Calculated properties

crystal  space group  system  theory  remark  result
monoclinic YS2 (yttrium disulfide)  #12  -  r2SCAN meta-GGA  -  transverse speed of sound in a polycrystal 2.990 km/s; elastic Debye temperature 350.2 K
SnAsO4  I-4m2  -  LAK  -  density of states within about 0.2 eV of the Fermi level 0.128 states/eV per atom
tetragonal Zr6Co4AgAu  #139  -  HSE06 hybrid DFT  -  density of states within about 0.4 eV of the Fermi level 0.827 states/eV per atom
monoclinic NbPt  #10  under +1.12% shear between [001] and [010]  DFT (PBEsol)  -  density of states within about 0.2 eV of the Fermi level 0.560 states/eV per atom; energy relative to the unstrained cell 0.617 meV/atom; shear stress 1.108 GPa
RbK2Cu3As2  R-3m  -  HSE06 hybrid DFT  -  elastic constant C33 45.88 GPa; elastic constant C44 16.45 GPa; Poisson's ratio (Hill average) 0.282; longitudinal speed of sound in a polycrystal 3.189 km/s; transverse speed of sound in a polycrystal 1.757 km/s; elastic Debye temperature 196.9 K
monoclinic NiNa2CuO4  #10  -  r2SCAN meta-GGA  -  mean distance from the Na site to its 2 nearest neighbours 2.355 Å
rhombohedral WTiCSi  #160  -  revTPSS  -  density of states within about 0.2 eV of the Fermi level 0.733 states/eV per atom; mean Fermi velocity 3.737 10⁵ m/s
triclinic AgGaClBr3  #1  -  PBEsol+D3  -  mean electron effective mass 0.40 electron masses
Re3P  I-4  -  DFT (PBEsol)  -  calculated band gap 0.00 eV
trigonal InGa7Se7S  #156  -  rev-vdW-DF2  -  calculated band gap 0.63 eV
rhombohedral Nb2VCr2N5  #160  -  r2SCAN meta-GGA  -  calculated band gap 0.00 eV
BaSrAgCuO4  Pmmm  +2.4% shear strain between [100] and [001]  DFT-LDA  -  density of states within about 0.2 eV of the Fermi level 0.215 states/eV per atom
monoclinic SnMnS3  #11  with the lattice vectors of CoMnS3  r2SCAN meta-GGA  -  net magnetic moment 0.21 μB per atom
rhombohedral Sn3ZnS4  #166  -  PET-MAD-S 1.6 (machine-learned potential)  -  elastic constant C11 70.04 GPa; elastic constant C12 64.82 GPa; elastic constant C13 51.07 GPa; elastic constant C33 101.3 GPa; elastic constant C44 27.08 GPa
MgAg2SiSSe3  Cm  -  rSCAN  doubtful: it includes the strain energy of another functional's geometry  formation energy -0.64 eV per atom
monoclinic La3Ru2Al3  #12  -  DFT (PBEsol)  without LO-TO splitting  highest zone-center phonon frequency 338 cm⁻¹
trigonal TlMgSbBr6  #162  -  r2SCAN meta-GGA  -  energy relative to the P312 order 38.60 meV/atom
hexagonal BaCuSi  #194  -  MACE-MPA-0 (machine-learned potential)  -  volume 25.4 Å³ per atom
LaIr2In2  I4/mmm  -  SevenNet-l3i5 (machine-learned potential)  doubtful: it relaxed to a cell whose proportions differ from the given one's by over 8%  volume 22.6 Å³ per atom
tetragonal La2Pd4Al3Si  #115  -  OFR2  doubtful  density of states within about 0.2 eV of the Fermi level 0.611 states/eV per atom
Nb5MoSn2  P-4m2  -  DFT (PBEsol)  -  density of states within about 0.2 eV of the Fermi level 1.124 states/eV per atom
hexagonal KNbS2  #187  -  RPA@r²SCAN  -  formation energy -1.43 eV per atom
orthorhombic CoCu3  #65  with the lattice vectors of CoPt3  DFT (PBEsol)  -  mean distance to the nearest neighbour 2.702 Å; mean distance from the Cu site to its 12 nearest neighbours 2.712 Å
orthorhombic SrCaPd2O6  #38  -  r2SCAN meta-GGA  -  hole mass (harmonic mean over directions) 2.224 m_e